Calculated properties

compound  space group  system  observed  method  remark  result
Fe3Ge (111) surface  No. 221  -  -  DFT (r2SCAN)  on (111), next to Fe  r2SCAN activation energy for dissociation of adsorbed H2O 0.78 eV; r2SCAN H2O(g) dissociative chemisorption barrier 0.45 eV; energy of dissociatively adsorbed H2O with adjacent fragments, using the r²SCAN functional -1.31 eV; r2SCAN transition-state energy for H2O dissociation 0.448 eV
spinel HgIn2S4  -  -  -  the study of doping limits (r²SCAN+rVV10, against HSE06's band edges)  -  E_C − E_F at the n-type doping limit -0.599 eV; p-type doping limit above the VBM 1.11 eV
dehydroxylated pyrophyllite (Al2Si4O11)  No. 2  -  -  r²SCAN+D4  -  net magnetization 0.00 Bohr magnetons per atom
RaBe(PO4)F  No. 9  -  -  r²SCAN+rVV10  -  heat of formation -3.21 eV/atom
IrNb9Se20  No. 2  -  -  r²SCAN+rVV10  -  heat of formation -0.90 eV/atom
GaAl2P3 (010) surface  No. 9  -  -  HSE06, as a correction to r²SCAN+rVV10  -  HSE06-calculated ionization energy (IE) 6.04 eV; electron affinity χ calculated with HSE06 3.76 eV
GaF3  R-3c  no spin  GaF3 (R-3c): cohesive energy = 4.35 eV per atom (heats of formation); GaF3 (trigonal, R-3c): density = 4.47 g/cm³ (heated in F2 at 630 C)  DFT (r2SCAN)  -  calculated density 4.57 g cm⁻³; cohesive energy E_c 4.27 eV/atom
Zr15GeO32  P1  -  -  DFT (r2SCAN)  -  bulk modulus B 194 GPa
Sr3V5O12  No. 230  -  -  hybrid DFT (HSE06)  -  calculated smallest direct band-gap energy E_g,dir 1.71 eV
Co2N  P4/mmm  (101) surface  -  DFT (r2SCAN)  -  work function φ 5.32 eV
Ti6AlC4  Pmma  (100) surface, slab: large  -  DFT (r2SCAN)  -  F adsorption energy (r2SCAN) -3.266 eV
LiH5C3O4  No. 14  -  -  r²SCAN+rVV10  -  exfoliation energy per unit area 27.18 meV/Å²